formula & symmetry & theory & remark & theoretical band-gap energy [eV] \\
\hline
Sn₄Pb₂SSe₅ & Cm & PBE & doubtful: the gap is so narrow that the bands may be crossed or inverted & 0.1 \\